DFT-r2SCAN predicts that an O atom (bonded to 1 In and 3 Zn; 3.54 Å from the defect) at interstitial H (charge +1; as a hydroxyl; nearest metals In at 2.6 Å, In at 2.7 Å, Zn at 2.8 Å, Zn at 3.0 Å and In at 3.1 Å) in amorphous InGaZnO4 of low density (5.53 g/cm³) (remark: not checked against measurements; a learned potential made the glass; without the cell's charged background, about 0.2 eV higher per unit of positive charge; with the core hole its sign may differ) has an initial-state chemical shift of the O 1s binding energy from its mean in the defect-free film of 0.08 eV and an initial-state contribution to the O 1s binding energy shift, referenced to the same atom with no defect present of 0.05 eV.